DFT results

Crystal, Symmetry, Functional, Result
PdAgAu2, Fm-3m, r²SCAN, real relative permittivity (n² − k²) at 633 nm -7.1; Im(ε) at 633 nm 13
SrAu2Bi4, Cmmm, r2SCAN+rVV10, CIELAB lightness L* 84; CIE 1976 a* coordinate 0.00; CIELAB b* 10; C* 10
Ba2Sc2Sb2S, I4/mmm, r2SCAN+rVV10, unscreened Drude plasma energy 2.14 eV; minimum Drude plasma frequency over polarization directions 1.50 eV; lowest plasmon energy ħω_pl 11.47 eV; solar absorptance of an opaque sample 64 %; VLT (10 nm film) 45 %; bandwidth of hyperbolic dispersion 0.00 eV
La6PdTe2, P-62m, r2SCAN+rVV10, logarithmic derivative of the magnetic moment with respect to volume 3.07; hydrostatic bulk modulus 49.1 GPa